Simulation summary

According to HSE06 on r2SCAN geometries, an In atom (bonded to 4 O and 1 H; to 5 O without the defect; 2.00 Å from the defect) at an O vacancy holding one H (charge +1; as H on metal; the missing O was bonded to 3 In and 1 Zn; nearest metals Zn at 2.0 Å, In at 2.3 Å, In at 2.4 Å, In at 2.8 Å and In at 2.8 Å) in amorphous In-Ga-Zn oxide (In:Ga:Zn = 5:1:6) (remark: such values missed their lab check, which had only other elements; a learned potential made the glass; the sign means little, as η is near 1) has a C_Q(¹¹⁵In) of 159 MHz.